Calculations on H_i⁰ in Rb2TeO4 (I4/mmm) (35-atom simulation cell) with hybrid DFT (HSE06) yield a computed largest energy gap near the Fermi level of 2.211 eV and a computed energy gap between occupied and unoccupied states of 0.000 eV.